PBEsol+DMFT predicts that TiTe2 in Cmce has a maximum long-time d-shell magnetic moment in the paramagnetic phase of 0.130 Bohr magnetons, a largest unscreened (instantaneous) d-shell local moment of 1.538 Bohr magnetons and a quasiparticle mass enhancement factor m*/m_b of 1.155.
PBEsol+DMFT predicts that Rh2CoPtAl4 in R-3m, no. 166 has a maximum long-time d-shell magnetic moment in the paramagnetic phase of 0.563 Bohr magnetons, a largest unscreened (instantaneous) d-shell local moment of 1.393 Bohr magnetons and a quasiparticle mass enhancement factor m*/m_b of 1.585.
PBEsol+DMFT gives Cr5Ir in P4/mmm, no. 123 (at 4 GPa) a maximum long-time d-shell magnetic moment in the paramagnetic phase of 0.394 Bohr magnetons, a largest unscreened (instantaneous) d-shell local moment of 2.010 Bohr magnetons and a quasiparticle mass enhancement factor m*/m_b of 1.298.
PBEsol+DMFT predicts that Mo2WAl in P4/mmm, no. 123 has a maximum long-time d-shell magnetic moment in the paramagnetic phase of 0.155 Bohr magnetons, a largest unscreened (instantaneous) d-shell local moment of 1.754 Bohr magnetons and a quasiparticle mass enhancement factor m*/m_b of 1.117.
PBEsol+DMFT gives ZrNbMn2Ge2 in P4mm, no. 99 a maximum long-time d-shell magnetic moment in the paramagnetic phase of 2.359 Bohr magnetons and a largest unscreened (instantaneous) d-shell local moment of 2.887 Bohr magnetons.
PBEsol+DMFT predicts that CoPt5 in C2/m (at 16 GPa) has a maximum long-time d-shell magnetic moment in the paramagnetic phase of 1.497 Bohr magnetons, a largest unscreened (instantaneous) d-shell local moment of 1.865 Bohr magnetons and a quasiparticle mass enhancement factor m*/m_b of 2.143.
PBEsol+DMFT predicts that Ba2FePbO6 in Fm-3m, no. 225 (at 9 GPa) (remark: not the ground state) has a maximum long-time d-shell magnetic moment in the paramagnetic phase of 3.664 Bohr magnetons and a largest unscreened (instantaneous) d-shell local moment of 3.837 Bohr magnetons.
PBEsol+DMFT predicts that InMn2Rh3 in P4/mmm, no. 123 has a maximum long-time d-shell magnetic moment in the paramagnetic phase of 3.823 Bohr magnetons and a largest unscreened (instantaneous) d-shell local moment of 3.950 Bohr magnetons.
PBEsol+DMFT predicts that Ba2NiPtSe6 in P-3m1, no. 164 has a maximum long-time d-shell magnetic moment in the paramagnetic phase of 0.119 Bohr magnetons, a largest unscreened (instantaneous) d-shell local moment of 1.089 Bohr magnetons and a quasiparticle mass enhancement factor m*/m_b of 1.085.
PBEsol+DMFT gives LuCrO4 in C2/c, no. 15 (on the lattice of LuMoO4) a maximum long-time d-shell magnetic moment in the paramagnetic phase of 0.985 Bohr magnetons, a largest unscreened (instantaneous) d-shell local moment of 1.824 Bohr magnetons and a quasiparticle mass enhancement factor m*/m_b of 2.524.
PBEsol+DMFT predicts that HfTi2Cr2N5 in R3m, no. 160 (-2.4% biaxial strain in the (10-10) plane) has a maximum long-time d-shell magnetic moment in the paramagnetic phase of 2.097 Bohr magnetons and a largest unscreened (instantaneous) d-shell local moment of 2.560 Bohr magnetons.
PBEsol+DMFT predicts that Ti6C in P-31m has a maximum long-time d-shell magnetic moment in the paramagnetic phase of 0.105 Bohr magnetons, a largest unscreened (instantaneous) d-shell local moment of 1.632 Bohr magnetons and a quasiparticle mass enhancement factor m*/m_b of 1.177.